Simulation summary

PBEsol ΔSCF on r2SCAN+rVV10 geometries gives a surface O atom (bonded to 2 La, and to C of the adsorbate; accepting an H bond from O; level with the adsorbate-free surface's top heavy atom) beside intact adsorbed hexafluoroacetylacetone (enol) on (0001)-oriented hexagonal La₂O₃ with a hydroxylated surface carrying 10.0 OH sites per nm² (adsorbed at an areal density of 0.83/nm²) (remark: its lab check passed, but had no case like this; one of several forms of this termination; the surface is metastable, as it has a lower form; a bond of the surface opens; a little less sure, as it converged slowly) an O 1s binding energy (referenced to the vacuum level of the adsorbate-free surface, calibrated to one measured line) of 534.62 eV.
PBEsol ΔSCF on r2SCAN geometries predicts that an added O atom (bonded to 5 Ti at 2.08 to 2.24 Å; in the electrode's outer plane against the amorphous HfO2) at O on N's site (in the electrode's outer plane against the amorphous HfO2) in a stack of TiN(001)/a-HfO₂/a-SiO₂/TiN(001) with 1.7 nm⁻² of excess O (remark: atoms' shifts narrowly missed their lab check; one small model of the interface; the stack has a lower, rebuilt form; the oxide's binding energies are probably too high) has an O 1s BE (vs. E_F, calibrated to one measured line) of 530.83 eV.
PBEsol ΔSCF on r2SCAN+rVV10 geometries predicts that an O atom (bonded to H and C, and to In of the surface; donating an H bond to O) of intact adsorbed MeOH on uncovered (111) face of In₂O₃ in its bixbyite form (adsorbed at an areal density of 0.56/nm²) has an O 1s binding energy (referenced to the vacuum level of the adsorbate-free surface, calibrated to one measured line) of 538.26 eV and a binding energy offset of the oxygen 1s photoemission peak from the substrate's own peak of 3.16 eV.
PBEsol ΔSCF on r2SCAN+rVV10 geometries gives a surface O atom (bonded to H and 2 Ga, and to Zr of the adsorbate; donating an H bond to O; 1.7 Å below the adsorbate-free surface's top heavy atom) beside the adsorbed product of the step O-H* + Zr(NMe2)4 → O-Zr(NMe2)3* + HNMe2 on hydroxylated β-Ga₂O₃(010) at a terminal OH coverage of 5.8 nm⁻² and a bridging OH coverage of 5.8 nm⁻² (adsorbed at an areal density of 0.73/nm²) (remark: its lab check passed, but had no case like this; the product may have lower forms) an O 1s binding energy (referenced to the vacuum level of the adsorbate-free surface, calibrated to one measured line) of 537.19 eV and a binding energy offset of the oxygen 1s photoemission peak from the substrate's own peak of 1.42 eV.